Simulation summary

intermetallic Fe5Pt2Ni3 [P4/mmm, #123], (001) plane strained biaxially by +1%
functional: PBEsol
relative change in the (001) interplanar spacing: -1.119 %

intermetallic TiCo2Al [P4/mmm, #123], (001) plane strained biaxially by +2%
functional: PBE
relative change in the (001) interplanar spacing: -2.878 %

lanthanum lutetium aluminum oxide (LaLuAl2O6) [R32, #155]
functional: PBEsol
formation enthalpy: -3.32 eV atom⁻¹

Pb3Si4C3Ge4 [R3m, #160]
functional: rVV10
mean atomic volume: 20.1 Å^3/atom

cubic SrF2
functional: GW (G0W0 from PBEsol)
calculated Eg: 9.99 eV

indium aluminum gallium oxide (In2AlGaO6) [R3, #146], (0001) plane strained biaxially by +2.4%
functional: PBEsol
a: 5.357 Å
c-axis lattice parameter: 13.47 Å
calculated density: 6.281 g/cc
average nearest-neighbor distance: 1.999 Å
minimum first-shell coordination distance d_min of Ga: 1.999 Å
longest Ga bond length in the first coordination shell: 2.103 Å

Sn5C4Ge [R3m, #160]
functional: LDA
DOS near EF (about ±0.2 eV): 0.331 states/eV per atom

zinc-blende AlAs [F-43m, #216]
functional: LDA
calculated Eg (direct): 1.992 eV
measured: smallest direct gap 3.1 eV (zincblende, low temperature)

niobium carbide (NbC) [P-6m2, #187]
functional: LDA
DOS near EF (about ±0.2 eV): 0.780 states/eV per atom
average Fermi velocity: 3.820 10⁵ m/s

RbYCr2O6 [P4/mmm], spins ferromagnetic
functional: PBE
a: 3.896 Å
c-axis lattice parameter: 7.424 Å
calculated density: 5.516 g/cc
average nearest-neighbor distance: 2.055 Å

AlB5N4Sb2 [P3m1, #156]
functional: vdW-DF-cx
DOS near EF (about ±0.4 eV): 0.372 states/eV per atom

L12 VPd3
functional: LDA
remark: doubtful: it includes the strain energy of another functional's geometry
formation enthalpy: -0.25 eV atom⁻¹

Co3PdFe3 [R3]
functional: PET-OMat-S (machine-learned potential)
mean atomic volume: 12.0 Å^3/atom

zinc hafnium tin oxide (Zn2HfSnO6) [R3, #146], (0001) plane strained biaxially by -1%
functional: PBEsol
calculated Eg (direct): 2.712 eV

indium gallium telluride (InGa3Te4) [P3m1, #156]
functional: PET-MAD-S 1.6+D3(BJ) (machine-learned potential)
mean atomic volume: 31.4 Å^3/atom

CdSnTeSe [P-6m2, #187]
functional: rev-vdW-DF2
mean atomic volume: 36.6 Å^3/atom